Computed values

compound & space group & case & method & remark & result \\
\hline
Sc2Mn2Ga2C & C2/m & - & MACE-MPA-0 (machine-learned potential) & - & E_form -0.5 eV atom⁻¹ \\
LaTaN2O & P2_1/m & Ge incorporated on the N sublattice (GeN) (4-fold site), 1 out of 12 & DFT-PBEsol & - & computed E_gap (HOMO-LUMO) 0.331 eV \\
Nb3B2 & P4/mbm & Al incorporated on the Nb sublattice (AlNb) (6-fold site), 1 out of 18 & r2SCAN+D3(BJ)-ATM & doubtful: it includes the strain energy of another functional's geometry & substitution energy E_sub 2.5 eV \\
MnCo3Ga2 & Cmmm & - & DFT-r2SCAN & doubtful & Hill shear modulus 89.14 GPa; Young's modulus (Voigt–Reuss–Hill average) 227.2 GPa; ν_VRH 0.274; polycrystalline longitudinal elastic wave velocity vl 5.711 km/s; shear sound speed (polycrystalline) 3.185 km/s; θD from elastic constants 465.2 K \\